First-principles data

Within HSE06, inverse spinel MgGa2O4 in Imma is found to have a calculated smallest valence-to-conduction band separation at the same k-point of 4.55 eV.